Calculated properties

(V, Li) co-doped rutile TiO₂ with 3 V and 1 Li on Ti sites in 16 formula units, Cm symmetry, lowest in energy of the configurations tested, zero-stress cell, axes as in ideal rutile (a ≤ b), single domain at constant strain and 0 K by LDA (remark: the same calculation in r2SCAN+rVV10 missed its lab check; functionals disagree on whether it's polar; the cell is polar, so this may be a frozen ferroelectric's response; undoped rutile TiO2 comes out much too soft) => differential permittivity along c averaged over fields from −1 to +1 MV/cm 153, induced dipole moment per unit volume at 1 MV/cm along +c or −c, whichever is dielectrically stiffer 11.34 μC cm⁻², capacitive energy density on charging to 1 MV/cm along +c or −c, whichever is dielectrically stiffer 5.31 J/cm³, induced polarization P_ind at E = 1 MV/cm (along c, softer polarity) 15.54 μC cm⁻², electrostatic energy density stored under a field of 1 MV/cm applied in the softer sense of the c axis 7.93 J/cm³
perovskite SrZrO₃ with 2 substitutional Er_Zr and 1 V_O in 8 formula units, most stable configuration found, fully relaxed, Pm symmetry, pseudocubic a ≤ b ≤ c, clamped single-domain values at 0 K by PBEsol (remark: not checked against measurements; the cell is polar, so this may be a frozen ferroelectric's response) => large-signal permittivity along a over ±1 MV/cm 40.2, Pa(1 MV/cm) − Pa(0) 3.47 μC cm⁻², dielectric energy density under a field of 1 MV/cm applied along a 1.74 J/cm³
perovskite phase of KNbO₃, (110)-oriented film, biaxial strain +2%, space group Cm (No. 8), pc axes with a ≤ b, single domain, 0 K, strain-clamped by LDA (remark: the same calculation in r2SCAN+rVV10 missed its lab check; functionals give different space groups; seems to include a switch that may be irreversible; the cell is polar, so this may be a frozen ferroelectric's response; one mode may be slightly unstable) => cross-plane relative permittivity εr from the D–E chord between ±1 MV/cm 307, out-of-plane induced polarization at 1 MV/cm (stiffer sense) 26.55 μC cm⁻², out-of-plane energy storage density at 1 MV/cm (stiffer polarity) 4.79 J/cm³
periodic (111) heterostructure of alternating BaTiO₃ and CaTiO₃ perovskite layers, 2 and 2 cation planes in turn, stress-free, space group R3, pseudocubic axes a ≤ b ≤ c, single domain at 0 K and fixed strain by PBEsol (remark: the same calculation in r2SCAN+rVV10 missed its lab check; the cell is polar, so this may be a frozen ferroelectric's response) => mean out-of-plane relative permittivity over a field sweep of ±1 MV cm⁻¹ 46.9, polarization induced by 1 MV/cm normal to the layers, in the stiffer sense 3.66 μC cm⁻², energy density stored at 1 MV/cm normal to the layers, in the stiffer sense 1.76 J/cm³, field-induced polarization under 1 MV/cm applied normal to the layers, in the softer field sense 4.48 μC cm⁻², electrostatic energy density at a field of 1 MV/cm normal to the layers (softer sense) 2.33 J/cm³